Computed values

Calculations on Al(CH3)Cp adsorbed on Al-terminated Al3Ta(110) with rev-vdW-DF2 yield a shortest interfacial Al–Ta bond, adsorbate Al to surface Ta of 2.70 Å, a minimum Al(ads)-Al(surf) bond distance of 2.73 Å, a shortest interfacial C–Al bond, adsorbate C to surface Al of 2.47 Å, a maximum Al-C bond length within the adsorbate of 2.46 Å and a r<sub>max</sub>(C–C), adsorbate-internal bonds of 1.45 Å.